{"formula": "cubic LaMgCuIn", "sg": "F-43m, No. 216", "xc": "r2SCAN", "formation energy [eV per atom]": -0.29}